1. BaMgZnO3 (space group Cmcm): r2SCAN meta-GGA mean Bader charge (Ba) 1.52 e, mean Bader charge (Mg) 1.73 e, mean Bader charge (Zn) 1.26 e, mean Bader charge (O) -1.50 e
2. C24H22CuN4O8 (space group P-1): r²SCAN+rVV10 mean Bader charge (N) -1.34 e, mean Bader charge (H) 0.18 e, mean Bader charge (Cu) 1.16 e, mean Bader charge (C) 0.43 e, mean Bader charge (O) -1.25 e
3. ScZr2NiAg2Al3 (space group Amm2): r2SCAN meta-GGA mean Bader charge (Sc) 1.57 e, mean Bader charge (Zr) 1.48 e, mean Bader charge (Ni) -2.89 e, mean Bader charge (Ag) -2.13 e, mean Bader charge (Al) 0.87 e
4. La5Fe3Ga2 (space group I213): r2SCAN meta-GGA mean Bader charge (La) 0.93 e, mean Bader charge (Fe) -0.96 e, mean Bader charge (Ga) -0.87 e
5. Y6Au2N (space group P21/c): r2SCAN meta-GGA mean Bader charge (Y) 1.45 e, mean Bader charge (Au) -3.01 e, mean Bader charge (N) -2.06 e
6. Fe6AlB2 (space group Immm): r2SCAN meta-GGA mean Bader charge (Fe) -0.01 e, mean Bader charge (Al) 1.68 e, mean Bader charge (B) -0.80 e
7. LaCeO2I2 (space group P4mm): r²SCAN+rVV10 mean Bader charge (La) 2.05 e, mean Bader charge (Ce) 2.03 e, mean Bader charge (O) -1.34 e, mean Bader charge (I) -0.70 e
8. YAg2SnS4 (space group I-4m2): r2SCAN meta-GGA mean Bader charge (Ag) 0.48 e, mean Bader charge (Y) 2.06 e, mean Bader charge (Sn) 1.30 e, mean Bader charge (S) -1.08 e
9. K4VP2S9 (space group Pna2_1): r²SCAN+rVV10 mean Bader charge (K) 0.84 e, mean Bader charge (V) 1.60 e, mean Bader charge (P) 1.69 e, mean Bader charge (S) -0.93 e
10. Ba2Pd6SbP (space group R-3m): r2SCAN meta-GGA mean Bader charge (Ba) 1.35 e, mean Bader charge (Pd) -0.42 e, mean Bader charge (Sb) -0.01 e, mean Bader charge (P) -0.13 e
11. Ba2Au4ZnIn3 (space group P-4m2): r2SCAN meta-GGA mean Bader charge (Ba) 1.34 e, mean Bader charge (Au) -1.03 e, mean Bader charge (Zn) 0.26 e, mean Bader charge (In) 0.39 e
12. NiAu2AlO6 (space group C2/c): r²SCAN+U mean Bader charge (Ni) 1.47 e, mean Bader charge (Au) 1.22 e, mean Bader charge (Al) 2.58 e, mean Bader charge (O) -1.08 e